compound  space group  system  functional  remark  Eg at the highest stress reached in r2SCAN (highest filled to lowest empty state, 0 if the impurity supplies carriers) [eV]
Si  Fd-3m, #227  periodically ordered alloy containing 1 Ti_Si per 16 Si lattice sites, charge-neutral Si15Ti cell with F-43m symmetry, under [111] uniaxial tensile stress, remaining stresses zero  HSE06 on r2SCAN geometries  on a coarse k-mesh that may miss the band edges  0.00